Computed values

one-shot HSE06 on r2SCAN+rVV10 orbitals and geometries gives an unsupported 8-cation-layer (011) slab cleaved from ferroelectric o-ZrO2 (Pca21) (polar axis: c, adsorbed HF: 1 per face, cell area: 38 Å²) (remark: not checked against measurements; includes the effect of the field from its faces' net charge; the bare film is only metastable; it may have no barrier to the lower form; only metastable) an energy change from the bare film (per HF taken up, negative if favorable) of -2.364 eV. LDA on r2SCAN+rVV10 geometries predicts that a t-Hf0.5Zr0.5O2 (100) slab in vacuum (P42/nmc, 8 cation layers) (alternating Hf/Zr planes, NH replacing O at a coverage of 1 per 37 Å² per side, indexed to a 3.6 × 3.6 × 5.2 Å cell) (remark: not checked against measurements; the bare film is only metastable; it may have no barrier to the lower form; only metastable) has an energy change from the bare film (per O replaced by NH, taking up NH3 and giving off H2O, negative if favorable) of 0.686 eV.